First-principles data

At the LAK on r²SCAN geometries level, an O atom (bonded to 3 In and 1 Zn; 2.71 Å from the defect) at an O vacancy holding one H (charge +1; as H on metal; the missing O was bonded to 2 In and 2 Zn; nearest metals Zn at 1.8 Å, In at 2.1 Å, In at 2.5 Å, Zn at 2.6 Å and In at 3.1 Å) in non-crystalline In–Ga–Zn oxide with [In]:[Ga]:[Zn] = 3:1:2 (remark: such values missed their lab check; a learned potential made the glass) shows a ¹⁷O quadrupolar coupling constant C_Q of -2.22 MHz.
According to LAK on r²SCAN geometries, an O atom (bonded to 3 In; 2.59 Å from the defect) at an O vacancy (charge +2; the missing O was bonded to 2 In and 2 Zn; nearest metals In at 2.0 Å, Zn at 2.3 Å, Zn at 2.3 Å, In at 3.0 Å and Zn at 3.4 Å) in amorphous In-Ga-Zn oxide (In:Ga:Zn = 3:1:1) (remark: such values missed their lab check; a learned potential made the glass; includes a lasting rearrangement of the glass) has a ¹⁷O quadrupolar coupling constant C_Q of 2.81 MHz.